DFT results

r2SCAN+rVV10 gives KPbP in P63mc a d_NN(Pb–P) of 2.73 Å and a d_NN(K–P) of 3.16 Å.

r2SCAN predicts that Na5Os3O12 in P31m has an orbital-resolved DOS at E_F for Os 5d (eV⁻¹ per Os atom) of 0.68 and an orbital-resolved DOS at E_F for O 2p (eV⁻¹ per O atom) of 0.12.